1. cyclo[C(CH2CH3)(SiH)CHCHCHCH] adsorbed on Si-terminated CoSi2(111): rev-vdW-DF2 nearest surface Co distance from adsorbate Si 2.24 Å, shortest Si(adsorbate)–Si(surface) bond length 2.41 Å, r_max(C–C), adsorbate-internal bonds 1.53 Å, d_C–Si of the adsorbed species 1.97 Å, d_Si–H of the adsorbed species 1.50 Å